DFT results

Compound & Space group & Case & Theory & VBM depth below vacuum [eV] \\
\hline
C20H28CoNa2O26 & P-1 & (110)-oriented surface, HO3-terminated, with CH5O beneath, from the bulk band edges & DFT-HSE06 & 6.68 \\
ammonium metaarsenite (NH$_{4}$AsO$_{2}$) & P2$_{1}$/c & (100)-oriented surface, top layer H, then NH$_{2}$O, from the bulk band edges & r²SCAN+rVV10 & 5.28 \\